Simulation summary

At the MS0 level, aluminum substituting for zinc (site 1 of 3) in ordered Mg0.5Zn0.5S0.5Se0.5 (#8) (1 in 9) (remark: doubtful: it includes the strain energy of another functional's geometry) shows a substitutional energy of 0.96 eV.
According to AM05, antimony substituting for mercury in HgRhF6 (#148) (1 in 4) (remark: doubtful: it includes the strain energy of another functional's geometry) has a substitutional energy of -2.41 eV.
According to GGA-PBEsol, iron substituting for silver in silver aluminum sulfide (#156) (1 in 9) has a substitutional energy of 1.39 eV.
According to HSE, rhodium substituting for aluminum in Ta3Al2C (#213) (1 in 8) (remark: doubtful: it includes the strain energy of another functional's geometry) has a substitutional energy of -1.45 eV.
At the PET-OMAD-S (machine-learned potential) level, platinum substituting for rhodium (11-fold site) in ScRh6P4 (#174) (1 in 18) (remark: doubtful) shows a substitutional energy of 0.72 eV.
At the MACE-MPA-0 (machine-learned potential) level, bismuth substituting for scandium (site 2 of 2) in Sc3S4 (#65) (1 in 12) shows a substitutional energy of 4.67 eV.
According to HSE, selenium substituting for sulfur in TiCu3S4 (#215) (1 in 16) has a substitutional energy of 0.12 eV.
At the DFT-LDA level, cadmium substituting for aluminum in AlSnO3 (#162) (1 in 6) (remark: doubtful: it includes the strain energy of another functional's geometry) shows a substitutional energy of 8.41 eV.
According to r²SCAN, oxygen substituting for nitrogen (next to 2 Al and 2 Ga) in ordered In0.25Ga0.25Al0.5N (#38) (1 in 32) has a substitutional energy of -0.99 eV.
According to SevenNet-0 (machine-learned potential), indium substituting for gallium (next to 6 Ga, 6 Pd and 1 Pt) in PtPd3Ga4 (#146) (1 in 16) has a substitutional energy of 0.52 eV.
According to SCAN, silver substituting for ruthenium (site 1 of 3) in Ru2Ge3 (#116) (1 in 16) (remark: doubtful: it includes the strain energy of another functional's geometry) has a substitutional energy of 3.52 eV.
At the r²SCAN level, silicon substituting for titanium in ilmenite nickel titanate (1 in 8) (remark: not the ground state) shows a substitutional energy of 2.05 eV.
According to HSE, gallium substituting for zinc in ZnIn2SnAs4 (#121) (1 in 4) (remark: doubtful: it includes the strain energy of another functional's geometry) has a substitutional energy of 0.66 eV.
According to HSE, Au substituting for Pt in BaPt2Zn4 (P42/mnm) (1 in 8) has a substitutional energy of 0.83 eV.
According to r²SCAN, Ta substituting for Sn in rock-salt SnSe (Fm-3m) (1 in 16) (remark: doubtful) has a substitutional energy of 1.80 eV.
According to HSE, Ba substituting for Ti in gamma-TiAl (P4/mmm) (1 in 16) has a substitutional energy of 4.46 eV.